With mBEEF, we obtain for the (112̄0) surface plane of rhombohedral AlNbC₂ (R3̄m, no. 166) (9.3 Å thick layer) (remark: doubtful: it includes the strain energy of another functional's geometry) a surface energy of 2.61 J/m².
Calculations on triclinic MnAu₂Ag₆ (P1̄, no. 2) with MACE-MPA-0 (machine-learned potential) yield a volume of 17.7 Å³ per atom.
With PBEsol, we obtain for the (100) surface of TiNi5Cu2 (I4/mmm) (5.4 Å film) a density of states within about 0.2 eV of the Fermi level of 0.936 states/eV per atom.
With PBEsol, we obtain for Ni substituting for Mn in NaMnSi₂O₆ pyroxene (site fraction 1/4) a calculated widest gap near the Fermi level of 0.372 eV and a calculated gap between filled and empty levels of 0.372 eV.